compound	space group	method	result
Ca1 Pd1 Si1 Zn2	Imm2, #44	r2SCAN meta-GGA	shear modulus 27.2 GPa; Young's modulus 73.6 GPa; Poisson ratio 0.35; density 5.64 g/cm³; hydrostatic bulk modulus 81.8 GPa; universal anisotropy index 0.87
La1 O4 Rb5	Pmmn, #59	r2SCAN+rVV10	electrons per atom (filled shells, O 2p) 5.1; band centre from the valence band top (filled shells, O 2p) -0.86 eV
Al3 La12 Zn1	P4/mmm, #123	r2SCAN meta-GGA	permittivity at 633 nm (ε1) -16; permittivity at 633 nm (ε2) 30
Bi2 Mg1	C2/m, #12	r2SCAN+rVV10	permittivity at 633 nm (ε1) -7.7; permittivity at 633 nm (ε2) 15